When ordered Hf0.5Ti2.5NbN4 (space group I4/mmm, no. 139) is calculated with PET-OMat-S (machine-learned potential), the shear modulus (Hill average) is 144.3 GPa, the Young's modulus (Hill average) is 367.8 GPa, the elastic constant C11 is 454.4 GPa, the elastic constant C12 is 220.0 GPa, the elastic constant C13 is 138.2 GPa and the elastic constant C33 is 542.1 GPa. When V_Se^× (site 1 of 2) in ordered Cd0.4Hg0.6S0.6Se0.4 (space group Imm2, no. 44) (30-atom cell) is calculated with DFT-r2SCAN, the mean outward shift of the defect site's first shell of neighbours is -0.316 Å and the largest shift of a host atom is 1.010 Å. When ordered LaAs0.6P0.2Sb0.2 (space group Cm, no. 8) is calculated with DFT-PBEsol, the volume is 29.1 Å³/atom. We ran mBEEF on Hf_Y in InPd4Sc2Y (space group R-3m, no. 166) (1 in 4) and found that its density of states within about 0.4 eV of the Fermi level is 0.540 states/eV per atom. When Au_Al^× in AlAu2Hf3 (space group Fd-3m, no. 227) (24-atom cell, from the pure elements) is calculated with rev-vdW-DF2 (remark: doubtful: it includes the strain energy of another functional's geometry), the formation energy is 0.81 eV. When CaO4SnZn2 (space group Pmm2, no. 25) is calculated with DFT-r2SCAN, the volume is 16.0 Å³/atom. We ran r²SCAN+D3(BJ) on Bi2Po3 (space group R-3m, no. 166) and found that its lattice constant a is 4.500 Å, its lattice constant c is 31.40 Å, its density is 9.452 g/cm³, its mean distance to the nearest neighbour is 3.187 Å and its mean spacing of the layers is 10.47 Å. When ordered BaMg0.75Zn0.25Ge (space group Imm2, no. 44) is calculated with DFT-HSE06 (remark: doubtful: it includes the strain energy of another functional's geometry), the formation energy is -0.52 eV/atom. We ran DFT-HSE06 on S4Ta3(0001) (space group P63/m, no. 176) (8.3 Å film) (remark: doubtful) and found that its work function is 4.14 eV. When ordered K0.5Li0.5Br(010) (space group Cmcm, no. 63) (14.5 Å film) is calculated with PET-MAD-S 1.6 (machine-learned potential), the surface energy is 0.24 J/m2. When ordered K0.5Na0.5TaO3 (space group P4/mmm, no. 123) is calculated with rSCAN (remark: doubtful), the hole mass (harmonic mean over directions) is 1.529 m_e. We ran DFT-r2SCAN on Li_Mg in Ge2MgRu2 (space group I4/mmm, no. 139) (1 in 5) and found that its density of states within about 0.4 eV of the Fermi level is 0.443 states/eV per atom. We ran PET-MAD-S 1.6+D3(BJ) (machine-learned potential) on H2I4LaSc (space group C2/m, no. 12) and found that its formation energy is -1.50 eV/atom. We ran PET-OMAD-S (machine-learned potential) on Ag4Mg2Sr (space group I4/mmm, no. 139) and found that its bulk modulus is 55 GPa. When V_Hf^× in AlCrFeHf (space group F-43m, no. 216) (32-atom cell) is calculated with DFT-PBEsol (remark: doubtful: the moment doesn't fit the electron count, so bands are partly filled on this k-mesh), the computed gap between filled and empty levels is 0.000 eV. When the (001) surface of Ti4Pd4Au3 (space group I4/mmm) (15.7 Å film) is calculated with DFT-r2SCAN, the density of states within about 0.2 eV of the Fermi level is 0.909 states/eV per atom.